{"formula": "Ca3IrC3N3", "sg": "P6_3/m, No. 176", "case": "(0001) facet, outermost layer Ca3IrC3N3, subsurface Ca3IrC3N3", "xc": "r2SCAN", "specific surface energy [J m-2]": 0.69}